Within PBEsol+D4, the (11-20) ordered MgSe0.5Te0.5 surface (R-3m) (10.0 Å thick film) is found to have a computed electronic band gap of 0.4 eV. A neutral S self-interstitial in PtSnS2Te2 (Pm) (24 atoms per supercell, pure elements as reference) was studied in r²SCAN+rVV10+SOC (remark: doubtful: it includes the strain energy of another functional's geometry), where its ΔEf equals 1.0 eV. Lu3ScCS3 (Amm2) was studied in DFT-r2SCAN, where its computed electronic band gap equals 0.0 eV. the (11-20) RhV2C surface (R3m) (8.5 Å thick film) was studied in BEEF-vdW (remark: doubtful: it includes the strain energy of another functional's geometry), where its surface formation energy equals 2.8 J m-2. Ga substituting for Ge (site 2 of 3) in ZrNi6Ge6 (P-31m) (1 in 18) was studied in DFT-r2SCAN, where its a equals 5.071 Å, its length of lattice vector c equals 7.756 Å, its average nearest-neighbor distance at the 6-coordinate dopant site equals 2.460 Å and its change in average atomic volume equals 0.052 %. Within DFT-r2SCAN, the (100) PtCaH4 surface (Immm) (9.6 Å thick film) is found to have a surface formation energy of 0.6 J m-2. Within PBEsol+SOC, Cu incorporated on the Cd sublattice in In2CdO4 (I41/amd) (1 in every 4 substituted) is found to have a total spin magnetic moment of the cell of 0.993 Bohr magnetons, a highest spin moment of any atom of 0.581 Bohr magnetons and a largest absolute orbital contribution to an atom's magnetic moment of 0.188 Bohr magnetons. the (100) Zr2Ti3C2N3 surface (C2/m) (17.9 Å thick film) was studied in DFT-PBEsol, where its E_vac − EF equals 3.9 eV. Within DFT-PBEsol, Sb incorporated on the Ge sublattice in stannite-type ZnCu2GeSe4 (1 in every 4 substituted) is found to have a substitution energy E_sub of 0.9 eV. A neutral Zn monovacancy in ZnPd6Co (P4/mmm) (32 atoms per supercell) was studied in DFT-PBEsol, where its electronic density of states near the Fermi level (within about 0.4 eV) equals 1.175 states/eV per atom, its spin polarisation near the Fermi level equals -32.31 % and its highest spin moment of any atom equals 2.096 Bohr magnetons. Within DFT-PBEsol, the (010) AlScO3 surface (P21/m) (11.3 Å thick film) is found to have a surface formation energy of 1.6 J m-2. Within DFT-r2SCAN, ordered LiBr0.5I0.5 (Cm) is found to have a formation energy per atom of -1.7 eV/atom.